Simulation summary

crystal  case  functional  remark  XPS chemical shift ΔE$_{b}$ of the Ga 2p level relative to its mean in the defect-free film [eV]
Ga$_{2}$O$_{3}$ (amorphous)  Ga atom (with a share of the trapped electrons; neighbours O at 1.89, 2.02, 2.10 and 2.10 Å; nearest metal Ga at 2.54 Å; 1.51 Å from the defect) at an O vacancy holding one H (charge -1; as H on metal; the missing O was bonded to 3 Ga; nearest metals Ga at 1.4 Å, Ga at 1.5 Å, Ga at 2.6 Å, Ga at 2.8 Å and Ga at 3.4 Å)  r2SCAN ΔSCF  not checked against measurements; a learned potential made the glass; the structure isn't a minimum in HSE06; metals trap two of the electrons; without the cell's charged background, about 0.2 eV higher per unit of positive charge  -0.49